Simulation summary

Crystal	Space group	Case	Method	Result	experiment
K6Pb2O5	P-1	-	hybrid DFT (HSE06)	calculated smallest valence-to-conduction band separation at the same k-point 3.08 eV	-
Mo2TeS3	P3m1	(0001) surface	r2SCAN+rVV10	E<sub>surf</sub> 0.21 J/m2	-
(101)-oriented tetragonal YZnAsO surface	P4/nmm, no. 129	-	r2SCAN+rVV10	E<sub>surf</sub> 1.14 J/m2	-
(103)-oriented orthorhombic AgGe<sub>2</sub>Te<sub>3</sub> surface	Immm, no. 71	-	r2SCAN+rVV10	E<sub>surf</sub> 0.38 J/m2	-
monoclinic CuHgInTe<sub>3</sub>	Cc, no. 9	-	an independent-particle absorption spectrum (r2SCAN, shifted to HSE06's gap)	calculated optical absorption edge minus bandgap 0.09 eV; birefringence at 589 nm 0.168; n(589 nm) 3.77	-
orthorhombic ZrMoN<sub>2</sub>	Pnma, no. 62	-	Boltzmann equation in the hybrid HSE06	coherence fraction κ<sub>C</sub>/κ<sub>L</sub> at 300 K (HSE06, BTE) 4.17 %; mean frequency-normalised phonon linewidth at 300 K from HSE06 Boltzmann transport 2.74 %	-
Ti8C5	R-3m	-	DFT-PBEsol	shear modulus G 123 GPa; Young's modulus of elasticity 301 GPa	-
orthorhombic Ag<sub>2</sub>GeO<sub>3</sub>	P2<sub>1</sub>2<sub>1</sub>2<sub>1</sub>, no. 19	-	DFT (r2SCAN)	B<sub>0</sub> 89 GPa	-
PdSe	P42/m	-	r2SCAN+rVV10	D<sub>calc</sub> 7.78 g/cm³; energy relative to competing phases -15 meV per atom; cohesive energy 3.95 eV per atom; electronic density of states at the Fermi level N(E<sub>F</sub>) 0.05 per eV per atom	density = 7.8 g/cm³
wurtzite MgSe	P6<sub>3</sub>mc, no. 186	-	DFT (r2SCAN)	shear modulus G 17 GPa; Young's modulus of elasticity 47 GPa	-
TiFeCoAl	F-43m	-	DD-r2SCANH	minimum direct energy gap less the fundamental gap with the dielectric-dependent hybrid DD-r²SCANH 0.00 eV	-
LiCaP	Pnma	-	r2SCAN+U	B<sub>0</sub> 51 GPa	-
monoclinic GaSi<sub>3</sub>C<sub>3</sub>N	Pm, no. 6	-	at 0 K, r2SCAN	largest clamped electro-optic coefficient 0.39 pm/V; largest clamped electro-optic figure of merit n³r/ε with ε along the field 0.61 pm/V; constant-strain EO figure of merit n³r in the most favorable direction 6.1 pm/V	-
rhombohedral YBi<sub>3</sub>O<sub>6</sub>	R-3, no. 148	-	r2SCAN with the gap of HSE06, with independent particles	maximum principal long-wavelength index of refraction 2.26; oscillator energy in the single-oscillator model of refractive index dispersion 6.6 eV	-
(10-11)-oriented hexagonal Cr<sub>3</sub>GaC<sub>2</sub> surface	P6<sub>3</sub>/mmc, no. 194	-	DFT (r2SCAN)	E<sub>surf</sub> 1.77 J/m2	-
hexagonal GaHf<sub>3</sub>N<sub>2</sub>	P6<sub>3</sub>/mmc, no. 194	-	DFT (r2SCAN)	mean imaginary relative permittivity ε″ due to interband transitions in the 800–2500 nm range 39.6; spectrally averaged (700–1350 nm) volume-normalised absorption of a small nanosphere in water 4.2 μm² per μm³; spectrally averaged (400–700 nm) volume-normalised absorption of a small nanosphere in water 15.5 μm² per μm³	-